- diffusion of the Ti self-interstitial along the coincidence interface of C54 TiSi2(001) with N-terminated wurtzite AlN(000-1), matched at 4:9 surface cells, rotated by 0.1°, AlN strained by 2.5% and 1.9%, with a the shortest axis and c the longest: DFT-PBEsol (remark: the same calculation in r2SCAN missed its lab check; an idealized interface; the defect's lowest form includes an antisite, and might come apart) migration energy along [110] 1.24 eV, in-plane hopping barrier perpendicular to [110] 1.24 eV
- Ta4N5 in I4/m, W migration by the interstitial mechanism: PBEsol on r2SCAN geometries (remark: not checked against measurements) migration energy along [001] 5.27 eV, E_m (3D), upper bound 5.27 eV, solution energy at the highest saddle point, relative to bulk W 7.60 eV
- ScAl in Pm-3m, vacancy-mediated migration of cobalt, on Al's site, paired with a vacancy of Al: optB86b-vdW on r2SCAN geometries (remark: not checked against measurements; the whole cell distorts, so it may depend on the cell's size; an upper bound; activation energies built on it missed their lab check) 3D migration barrier 2.43 eV, highest saddle-point energy for solute jumps, relative to the most stable solute–vacancy pair 2.16 eV
- nickel monoaluminide in Pm-3m, vacancy-mediated migration of lanthanum, on Ni's site, paired with a vacancy of Ni: DFT-r2SCAN (remark: not checked against measurements; activation energies built on it missed their lab check) 3D migration barrier 2.78 eV, highest saddle-point energy for solute jumps, relative to the most stable solute–vacancy pair 2.78 eV
- zircon (ZrSiO4), Cu_i migration, path: the lowest for long-range travel along one line, charge +2: DFT-HSE06 (remark: not checked against measurements) diffusion barrier 0.31 eV, activation volume for migration (positive when the barrier increases with pressure) 0.9 Å^3
- diffusion of the O interstitial or interstitialcy along the Σ13 (31-40) twin boundary in WC-type TaN: DFT-r2SCAN (remark: not checked against measurements) migration energy along [0001] 2.40 eV, migration energy along [5-720] 6.88 eV, excess migration barrier over bulk for the easiest direction -1.86 eV, migration barrier in the easiest direction minus the bulk's, plus the segregation energy -5.55 eV
- titanium diboride in P6/mmm, vacancy-mediated migration of lithium, on Ti's site, paired with a vacancy of Ti: DFT-r2SCAN (remark: not checked against measurements; activation energies built on it missed their lab check) migration energy in the (001) plane 4.97 eV, E_m (3D), upper bound 8.61 eV, highest saddle-point energy for solute jumps, relative to the most stable solute–vacancy pair 1.68 eV
- Nb4N3 in I4/mmm, Re migration by the vacancy mechanism, on Nb's site, paired with a vacancy of Nb: PBEsol on r2SCAN geometries (remark: not checked against measurements; activation energies built on it missed their lab check) migration energy in the (001) plane 3.62 eV, E_m (3D), upper bound 4.89 eV, highest saddle-point energy for solute jumps, relative to the most stable solute–vacancy pair 3.62 eV
- molybdenum monocarbide in P-6m2, Cr_i migration: DFT-r2SCAN (remark: not checked against measurements) migration energy in the (001) plane 1.65 eV, E_m (3D), upper bound 2.85 eV, solution energy at the highest saddle point, relative to bulk Cr 8.41 eV
- diffusion of the pair of substitutional P and a vacancy on Ru sites along the Σ9 (221)[1-10] symmetric tilt grain boundary in CsCl-type RuAl: RPBE (remark: not checked against measurements; the defect's lowest form includes an antisite, and might come apart; a path might leave an antisite behind) migration energy along [1-10] 1.99 eV, migration energy along [11-4] 2.74 eV, excess migration barrier over bulk for the easiest direction -0.26 eV, migration barrier in the easiest direction minus the bulk's, plus the segregation energy -2.75 eV
- iridium monosilicide in Pnma, Ru_i migration, axes b < a < c: optB86b-vdW on r2SCAN geometries (remark: not checked against measurements) migration energy along [010] 1.98 eV, 3D migration barrier 2.54 eV, solution energy at the highest saddle point, relative to bulk Ru 4.05 eV
- niobium(III) nitride in P-6m2, vacancy-mediated migration of cadmium, on Nb's site, paired with a vacancy of Nb: DFT-r2SCAN (remark: not checked against measurements; activation energies built on it missed their lab check) migration energy in the (001) plane 3.18 eV, E_m (3D), upper bound 3.75 eV, highest saddle-point energy for solute jumps, relative to the most stable solute–vacancy pair 1.31 eV
- Ru2Al3 in I4/mmm, K migration by the vacancy mechanism, on Ru's site, paired with a vacancy of Ru: PBEsol on r2SCAN geometries (remark: not checked against measurements; activation energies built on it missed their lab check) migration energy in the (001) plane 4.23 eV, E_m (3D), upper bound 8.09 eV, highest saddle-point energy for solute jumps, relative to the most stable solute–vacancy pair 4.23 eV
- gold dialuminide in Fm-3m, vacancy-mediated migration of indium, on Al's site, paired with a vacancy of Al: RPBE on r2SCAN geometries (remark: not checked against measurements; activation energies built on it missed their lab check) 3D migration barrier 0.87 eV, highest saddle-point energy for solute jumps, relative to the most stable solute–vacancy pair 0.60 eV
- vanadium(III) nitride in P-6m2, vacancy-mediated migration of sodium, on V's site, paired with a vacancy of V: PBEsol on r2SCAN geometries (remark: not checked against measurements; a structure wasn't relaxed in its final electronic state; activation energies built on it missed their lab check) migration energy in the (001) plane 2.74 eV, E_m (3D), upper bound 3.11 eV, highest saddle-point energy for solute jumps, relative to the most stable solute–vacancy pair 0.53 eV
- RuTi in Pm-3m, vacancy-mediated migration of chromium, on Ru's site, paired with a vacancy of Ru: optB86b-vdW on r2SCAN geometries (remark: not checked against measurements; an upper bound; activation energies built on it missed their lab check) 3D migration barrier 4.06 eV, highest saddle-point energy for solute jumps, relative to the most stable solute–vacancy pair 3.47 eV